Simulation summary

| Formula | System | Method | Remark | Result |
|---|---|---|---|---|
| V_O near an interface of HfO₂/SiO₂/Si(001) | interface 3 (2nd SiO₂/HfO₂) + 0.9 Å into a-HfO₂, site bonded to 2 Hf plus 1 Si | HSE06 | one site in one model; one charge is only metastable; this method missed its lab check | vertical level above valence band of Si (charge +1 to 0) 1.40 eV; relaxation energy after the vertical transition (charge +1 to 0) 1.68 eV; mass-weighted displacement ΔQ between the charge states (+1/0) 6.5 amu^½ Å |
| single Si vacancy in the near-interface region of Al₂O₃ on (001)-oriented Si | 4.6 Å into the Si from interface 2, the lower (001) face of Si against Al2O3, at a site bonded to 4 Si | HSE06 | one site in one model; one charge is only metastable; a nearby site is lower; a lower state of another sort isn't counted; not converged with the cell's size; this method missed its lab check | vertical level above valence band of Si (charge -3 to -2) 1.42 eV; relaxation energy after the vertical transition (charge -3 to -2) 0.06 eV; mass-weighted displacement ΔQ between the charge states (-2/-3) 1.7 amu^½ Å |